Calculated properties

Crystal, Symmetry, Case, Functional, Remark, on-site IFC of S (softest axis) [eV/Å²], on-site IFC of S (intermediate axis) [eV/Å²], on-site spring constant k_max of sulfur in the direction of greatest stiffness [eV/Å²]
β-trisilicon tetranitride, "P63/m, No. 176", "S substituting for N, 2c (on the threefold axis) N site, charge -1", PBEsol, its small supercell probably lowers the symmetry, 7.3, 21.3, 26.2